Crystal, Symmetry, System, Method, Average volume per atom [Å^3/atom]
Al6AsP5, "Cm, monoclinic", uniaxial strain ε = -1% along [001], PET-MAD-S 1.6 (machine-learned potential), 20.8
CdHgZn2Te4, "Cm, monoclinic", -, DFT (PBEsol), 31.1